First-principles data

crystal	symmetry	system	functional	remark	result
PtHg4	Im-3m	-	TPSS	-	mean density of states in a window of roughly ±0.4 eV centred on EF 0.201 states/eV per atom
CSi3	R-3	-	GGA-PBEsol	doubtful	mean density of states in a window of roughly ±0.4 eV centred on EF 0.140 states/eV per atom
δ-gallium selenide	-	freestanding sheet, 1L	GLLB-SC	-	orientationally averaged effective hole mass (harmonic average) 2.931 mₑ
rutile TiO2	P42/mnm	neutral O vacancy, 24-atom cell	GGA-PBEsol	-	mean outward relaxation of the nearest neighbours around the defect 0.330 Å; maximum change in position of a host atom 0.392 Å
hafnium germanate	Cmmm	neutral Hf vacancy, pure-element reservoirs, 24-atom supercell	LDA	doubtful: it includes the strain energy of another functional's geometry	ΔEf 16.99 eV
MoNbAs2(10-10)	P-3m1	film 14.4 angstroms in thickness	GGA-PBEsol	-	electron work function 4.63 eV
SnSi5C6	P3m1	P substituting for C (site 1 of 6), 1 out of 18	GGA-PBE	-	lattice constant a 3.217 Å; cell length c 15.81 Å; mean distance between the dopant and its 4 nearest neighbours 2.207 Å; per-atom volume change ΔV/V0 3.039 %
Ti3Sn2Sb2	C2/m	-	SevenNet-l3i5 (machine-learned potential)	-	softest optical mode frequency at q = 0 (negative if unstable) 67.33 cm-1